Calculated properties

r²SCAN run on Pd2CuIn4 (R-3m) finished: first-neighbor distance r(Pd–Cu) = 2.57 angstrom, first-neighbor distance r(Pd–In) = 2.70 angstrom, first-neighbor distance r(Cu–In) = 2.77 angstrom
r²SCAN run on Rb3Na2CeF9 (P-3m1) finished: first-neighbor distance r(Ce–F) = 2.16 angstrom, first-neighbor distance r(Na–F) = 2.20 angstrom, first-neighbor distance r(Rb–F) = 2.70 angstrom
r²SCAN run on cubic Zn28In (I-43m) finished: first-neighbor distance r(Zn–Zn) = 2.56 angstrom, first-neighbor distance r(Zn–In) = 3.01 angstrom
r2SCAN+rVV10 run on monoclinic C30H18F12N6P2RhS6 (C2/m) finished: first-neighbor distance r(C–H) = 1.08 angstrom, first-neighbor distance r(C–N) = 1.34 angstrom, first-neighbor distance r(P–F) = 1.62 angstrom, first-neighbor distance r(C–S) = 1.75 angstrom, first-neighbor distance r(Rh–N) = 2.09 angstrom